Computed values

compound; space group; functional; density [g/cm³]; energy above competing phases [meV/atom]; cohesive energy [eV/atom]; states at Fermi level [per eV per atom]
MoSbO5; R-3m; r²SCAN+rVV10; 4.72; 259; 4.90; 0.03